Simulation summary

crystal & space group & system & method & remark & result \\
\hline
Mg3Sb2P4 & P-43m & - & r²SCAN+rVV10 & - & density of states within about 0.4 eV of the Fermi level 0.226 states/eV per atom \\
Au3Ag2 & Immm & (001) surface, 14.3 Å film & GGA-PBE & - & density of states within about 0.2 eV of the Fermi level 0.256 states/eV per atom \\
NiCoIrSi6 & Imm2 & - & GGA-PBEsol & - & density 6.490 g/cm³; mean distance to the nearest neighbour 2.327 Å; lattice constant a 3.833 Å; lattice constant b 5.535 Å; lattice constant c 11.54 Å; mean distance from Co to its 8 nearest neighbours 2.313 Å \\
(100)-oriented SmPd2Ga2 surface & I4/mmm & 4.1 Å thick film & DFT-LDA & - & net moment 1.19 μB per atom \\
(001)-oriented ZnP2 surface & P4_12_12 & 13.8 Å thick film & PW91 & doubtful: it includes the strain energy of another functional's geometry & surface energy 0.51 J/m² \\
β-Si3N4 & P63/m & O substituting for N (site 2 of 2), 1 in 16 & MACE-MPA-0 (machine-learned potential) & - & substitution energy -1.79 eV \\
(110)-oriented TiVSi4 surface & F222 & 4.1 Å thick film & GGA-PBE & - & density of states within about 0.2 eV of the Fermi level 0.699 states/eV per atom \\
(11-20)-oriented NbWCN surface & P3m1 & 8.8 Å thick film & BLYP & doubtful: it includes the strain energy of another functional's geometry & surface energy 2.70 J/m² \\